[r²SCAN+rVV10] tetragonal (P42/nmc) Hf0.5Zr0.5O2 with Gd on 12.5% of the cation sites and compensating vacancies on 3.12% of the O sites, clamped to the polar phase's (111) plane at +2% biaxial strain, in its own lowest orientation, one quasi-random Hf14Zr14Gd4O62 cell (remark: the tetragonal cell is distorted, and is tetragonal only on average): mean Bader charge on Hf atoms = 2.73 e
[r²SCAN+rVV10] P21/c HfO₂ with Se substituting for 3.12% of the anions, σ = 0, Hf₃₂O₆₂Se₂ supercell: mean Bader charge on Hf atoms = 2.70 e, mean Bader charge on O atoms = -1.36 e, mean Bader charge on Se atoms = -1.06 e